Computed values

Within PBEsol ΔSCF on r2SCAN+rVV10 geometries, a surface Pt atom (bonded to H and 9 Pt; level with the adsorbate-free surface's top heavy atom; one of 3 alike) beside the adsorbed product of the step Pt(MeCp)Me3 → C9H15Pt* + H* (Pt(MeCp)Me3 dissociates at a C-H bond of the ring's methyl) on clean Pt(111) surface (adsorbed at an areal density of 0.94/nm²) (remark: its lab check passed, but had no case like this; the program warned about the relaxation's electronic state; the product may have lower forms) is found to have a Pt 4f7/2 core-level binding energy (CLBE, Fermi-level reference, aligned to one measured peak) of 70.86 eV and a Pt 4f7/2 BE shift from the substrate signal of -0.20 eV.